First-principles data

Compound	Space group	Theory	Energy of formation [eV per atom]
Ca5MgHfO8	Immm	DFT-HSE06	-3.06
Be4BPS4	R3m	DFT-r2SCAN	-0.98